Computed values

Formula & Space group & Method & E_form [eV per atom] \\
\hline
Ir3Mo & P63/mmc, no. 194 & AM05 & -0.35 \\